DFT results

When the (100) surface plane of Ge2Si in C2/m, monoclinic (H-terminated 5.9 Å slab) is calculated with HSE06@PBE, the calculated direct band gap is 2.113 eV.
When the (10-10) surface of Ni3C in R-3c (6.5 Å film) is calculated with GGA-PBEsol (remark: doubtful), the average DOS within approximately ±0.2 eV of the Fermi level is 0.595 states/eV per atom.